[DFT-LDA] TmPtSb (F-43m): net magnetization = 0.54 μB/atom
[hybrid DFT (HSE06)] AlVO3 (P21/m) (remark: not the ground state): net magnetization = 0.40 μB/atom
[DFT (PBEsol)] Eu2O2S (P-3m1): net magnetization = 2.40 μB/atom
[DFT (r2SCAN)] Fe5Mn3Nb8 (Pm-3m): net magnetization = 0.37 μB/atom
[DFT (PBEsol)] Pt3Co, slab model of the (111) surface, thickness of about 11 Å, with substitution of the outermost Co by Fe: net magnetization = 0.83 μB/atom
[HISS] CsInVCl6 (P312), (11-20) surface, 6.5 Å film (remark: not the ground state): net magnetization = 0.33 μB/atom
[hybrid DFT (HSE06)] NiCo2Ru(11-20) (P-6m2), 3.8 Å thick film (remark: doubtful: the run may have ended in a false, metastable or unconverged electronic or spin state): net magnetization = 1.82 μB/atom
[DFT (PBEsol)] MnAgSe2(10-10) (P-3m1), 9.8 Å thick film: net magnetization = 1.00 μB/atom
[N12] FeNb2(1 0 0) (I4/mmm), 7.8 Å thick film: net magnetization = 0.38 μB/atom
[MS-PBEl] UCrO4 (P21/c), (001) surface, 10.7 Å film: net magnetization = 0.67 μB/atom
[hybrid DFT (HSE06)] Au4VHf(1 1 0) (P4/mmm), 7.4 Å thick film: net magnetization = 0.41 μB/atom
[rMS-RPBEl] LaMnIn5 (P4/mmm): net magnetization = 0.45 μB/atom